{"formula": "Bi2Ti4O11", "sg": "C2/m", "case": "neutral Ti interstitial, 34-atom cell", "xc": "DFT (PBE)", "remark": "doubtful: the moment doesn't fit the electron count, so bands are partly filled on this k-mesh", "total magnetization of the cell [μB]": 1.455, "maximum local spin moment [μB]": 0.268}
{"formula": "aluminum trichloride (AlCl3)", "sg": "C2/m, #12", "case": "substitutional Zn on the Al site, under -1.5% of biaxial strain in the (001) plane, 12.5% Zn", "xc": "PBE+D3(BJ)", "total magnetization of the cell [μB]": 1, "maximum local spin moment [μB]": 0.050}
{"formula": "Ga2Se2S", "sg": "P1, #1", "case": "substitutional As on the Se site (site 1 of 4), 25% As", "xc": "r2SCAN0", "remark": "doubtful", "total magnetization of the cell [μB]": 0.036, "maximum local spin moment [μB]": 0.017}
{"formula": "ordered In0.5Al0.5N", "sg": "P3m1, #156", "case": "neutral vacancy on the Al sublattice, 36-atom cell", "xc": "DFT (PBE)", "remark": "doubtful: the moment doesn't fit the electron count, so bands are partly filled on this k-mesh", "total magnetization of the cell [μB]": 2.866, "maximum local spin moment [μB]": 0.226}
{"formula": "nickel monoxide (NiO)", "sg": "R-3m, #166", "case": "neutral vacancy on the Ni sublattice, 28-atom cell", "xc": "DFT (PBE)", "total magnetization of the cell [μB]": 0.001, "maximum local spin moment [μB]": 1.359}
{"formula": "Mg2CdZnO4", "sg": "Cm, #8", "case": "neutral vacancy on the Mg sublattice (site 2 of 2), 32-atom cell", "xc": "DFT (PBE)", "remark": "doubtful: the moment doesn't fit the electron count, so bands are partly filled on this k-mesh", "total magnetization of the cell [μB]": 1.663, "maximum local spin moment [μB]": 0.364}
{"formula": "InGa3Al2N6", "sg": "P3m1, #156", "case": "neutral vacancy on the N sublattice (site 4 of 6), 36-atom cell", "xc": "DFT (PBEsol)", "remark": "doubtful", "total magnetization of the cell [μB]": 1}
{"formula": "chromium phosphorus tetrasulfide (CrPS4)", "sg": "C2/m, #12", "case": "neutral vacancy on the Cr sublattice, 36-atom cell", "xc": "rVV10", "total magnetization of the cell [μB]": 12, "maximum local spin moment [μB]": 2.531}
{"formula": "Ca3AsCl3", "sg": "Pm-3m, #221", "case": "substitutional O on the Cl site, 1 in 12", "xc": "WC", "remark": "doubtful", "total magnetization of the cell [μB]": 0.185, "maximum local spin moment [μB]": 0.022}
{"formula": "WMo3O12", "sg": "Pm", "case": "P substituting for O (site 4 of 12), 8.33% P", "xc": "DFT (r2SCAN)", "total magnetization of the cell [μB]": 0.911, "maximum local spin moment [μB]": 0.393}
{"formula": "W2Mo2S7Se", "sg": "P3m1, #156", "case": "substitutional Sb on the S site (site 2 of 7), 1 in 28", "xc": "PBE+D3(BJ)", "remark": "doubtful: the moment doesn't fit the electron count, so bands are partly filled on this k-mesh", "total magnetization of the cell [μB]": 0.855, "maximum local spin moment [μB]": 0.095}
{"formula": "ordered Ge0.25Si0.75O2", "sg": "C2, #5", "case": "substitutional N on the O site (site 2 of 4), 12.5% N", "xc": "DFT (PBE)", "total magnetization of the cell [μB]": 1, "maximum local spin moment [μB]": 0.562}
{"formula": "Mg2GeSiO6", "sg": "R3, #146", "case": "substitutional Au on the Mg site (site 2 of 2), 1 in 8", "xc": "DFT (PBE)", "total magnetization of the cell [μB]": 1, "maximum local spin moment [μB]": 0.490}
{"formula": "ordered Ag2S0.5Se0.5", "sg": "Amm2, #38", "case": "neutral antisite Ag on the Se sublattice, 24-atom cell", "xc": "DFT (PBE)", "remark": "doubtful", "total magnetization of the cell [μB]": 0.294, "maximum local spin moment [μB]": 0.019}
{"formula": "InGa2Al3Te6", "case": "substitutional Zn on the Ga site in a sheet, 1 in 6", "xc": "DFT (PBEsol)", "remark": "doubtful", "total magnetization of the cell [μB]": 0.499, "maximum local spin moment [μB]": 0.100}
{"formula": "CdPtF6", "sg": "R-3, #148", "case": "substitutional Bi on the Pt site, 1 in 4", "xc": "DFT (PBE)", "total magnetization of the cell [μB]": 1, "maximum local spin moment [μB]": 0.178}
{"formula": "ZnCd3O4", "sg": "P-43m", "case": "Cu substituting for Zn, 1 in 4", "xc": "WC", "remark": "doubtful: the run may have ended in a false, metastable or unconverged electronic or spin state", "total magnetization of the cell [μB]": 0.000, "maximum local spin moment [μB]": 0.000}
{"formula": "In2Ga2S2TeSe", "sg": "P31m, #157", "case": "neutral antisite S on the In sublattice (next to 1 In, 1 Se and 2 Te), 24-atom cell", "xc": "PBE+D3(BJ)", "remark": "doubtful", "total magnetization of the cell [μB]": 0.205, "maximum local spin moment [μB]": 0.058}
{"formula": "ordered Ge0.75Si0.25", "sg": "P3m1, #156", "case": "neutral vacancy on the Ge sublattice (site 3 of 6), 32-atom cell", "xc": "DFT (PBEsol)", "remark": "doubtful: the moment doesn't fit the electron count, so bands are partly filled on this k-mesh", "total magnetization of the cell [μB]": 0.555, "maximum local spin moment [μB]": 0.078}
{"formula": "HfSeTe", "case": "substitutional I on the Te site in a sheet, 14.3% I", "xc": "SCAN", "remark": "doubtful", "total magnetization of the cell [μB]": 0.500, "maximum local spin moment [μB]": 0.053}
{"formula": "Hf2ZrSe6", "case": "substitutional Ta on the Hf site in a sheet, 25% Ta", "xc": "DFT (PBE)", "remark": "doubtful", "total magnetization of the cell [μB]": 0.329, "maximum local spin moment [μB]": 0.175}
{"formula": "Mg3F2Br4", "sg": "I4/mmm, #139", "case": "substitutional S on the Br site, 1 in 16", "xc": "DFT (PBEsol)", "total magnetization of the cell [μB]": 0.999, "maximum local spin moment [μB]": 0.452}
{"formula": "ordered Ge2.5Si0.5N4", "sg": "I-4, #82", "case": "neutral vacancy on the N sublattice (next to 3 Ge), 28-atom cell", "xc": "DFT (PBE)", "total magnetization of the cell [μB]": 1, "maximum local spin moment [μB]": 0.226}
{"formula": "InGaAl2P4", "sg": "R3m", "case": "Cd substituting for Al (site 1 of 2), 1 in 8", "xc": "DFT (r2SCAN)", "remark": "doubtful: the moment doesn't fit the electron count, so bands are partly filled on this k-mesh", "total magnetization of the cell [μB]": 0.501, "maximum local spin moment [μB]": 0.055}
{"formula": "wurtzite zinc(II) selenide", "case": "substitutional Cu on the Zn site, under +2% of biaxial strain in the (0001) plane, 5.56% Cu", "xc": "DFT (PBE)", "remark": "doubtful", "total magnetization of the cell [μB]": 0.250, "maximum local spin moment [μB]": 0.088}
{"formula": "GaAl3As3Bi", "sg": "R3m, #160", "case": "neutral vacancy on the Al sublattice (next to 1 As and 3 Bi), 32-atom cell", "xc": "DFT (PBEsol)", "remark": "doubtful", "total magnetization of the cell [μB]": 1.028}
{"formula": "GaAl2PAs2", "sg": "Pm, #6", "case": "neutral native P interstitial, 24-atom cell", "xc": "PBE+D3(BJ)", "remark": "doubtful: the moment doesn't fit the electron count, so bands are partly filled on this k-mesh", "total magnetization of the cell [μB]": 0.619, "maximum local spin moment [μB]": 0.079}
{"formula": "aluminium arsenide (AlAs)", "sg": "I-4m2, #119", "case": "neutral vacancy on the Al sublattice, under +1.5% of biaxial strain in the (001) plane, 32-atom cell", "xc": "DFT (PBE)", "remark": "doubtful: the moment doesn't fit the electron count, so bands are partly filled on this k-mesh", "total magnetization of the cell [μB]": 1.791, "maximum local spin moment [μB]": 0.156}
{"formula": "ordered Si0.5Ge0.5", "sg": "Pmc21, #26", "case": "neutral vacancy on the Si sublattice (next to 3 Ge and 1 Si), 24-atom cell", "xc": "DFT (PBE)", "total magnetization of the cell [μB]": 0.001, "maximum local spin moment [μB]": 0.000}
{"formula": "CDP (CsH2PO4)", "sg": "P21/m, #11", "case": "substitutional Ge on the P site, 1 in 4", "xc": "DFT (r2SCAN)", "total magnetization of the cell [μB]": 1, "maximum local spin moment [μB]": 0.338}
{"formula": "InGaSSe", "sg": "R3m, #160", "case": "substitutional Pb on the In site, 1 in 7", "xc": "PBE+D3(BJ)", "remark": "doubtful", "total magnetization of the cell [μB]": 0.481, "maximum local spin moment [μB]": 0.083}
{"formula": "K2GeAs2", "sg": "Ibam, #72", "case": "neutral vacancy on the As sublattice, 30-atom cell", "xc": "DFT (PBE)", "total magnetization of the cell [μB]": 1, "maximum local spin moment [μB]": 0.190}